Calculations on the reactant complex of the gas-phase insertion WBr5 + GeH2 → W(GeH2Br)Br4 (doublet) with PW6B95-D3(BJ)//ωB97X-D3(BJ) (remark: not checked against measurements; strong spin-orbit coupling is left out) yield a 298 K enthalpy referenced to the isolated reactants of -136.1 kJ mol⁻¹.

Calculations on the gas-phase protolysis Sc(Me-amd)Cp2 + HCOOH → Sc(Me-amd)(HCOO)Cp + CpH (Me-amd: N,N'-dimethylacetamidinate) with r2SCAN-D4//ωB97X-D3(BJ) (remark: the same calculation in ωB97M-V missed its lab check on transition metals' reaction enthalpies) yield a heat of reaction ΔH at 298 K of -40.6 kJ mol⁻¹.

Calculations on an Ag atom occupying an Nb site in amorphous Ni60Nb40 (mean over sites) with PBEsol on r2SCAN geometries (remark: not checked against measurements; a learned potential made the glass; only 2 sites gave a value) yield a substitutional formation energy referenced to bulk Ag and bulk Nb of 0.80 eV.

Calculations on the etch reaction LaCl3(s) + en(g) → LaCl3(en)(g) (en = ethylenediamine) of solid LaCl3 (P63/m) with ωB97M-V//r2SCAN+rVV10 (remark: only r2SCAN+rVV10 has a lab check's verdict) yield a ΔE_rxn per atom removed (overall reaction) of 1.60 eV.